With r2SCAN meta-GGA, we obtain for HoAg2BiTe4 (Pm, #6) a volume of 32 Å³ per atom.
With r2SCAN meta-GGA, we obtain for HoThSbO2 (P4/nmm) a volume of 20 Å³ per atom.
With r2SCAN meta-GGA, we obtain for KZr3C2O2 (R-3m, #166) a total magnetic moment per atom of 0.0 μ_B/atom.
With r2SCAN+rVV10, we obtain for CsTa(PO4)2 (P21/m, #11) a formation enthalpy of -2.7 eV/atom.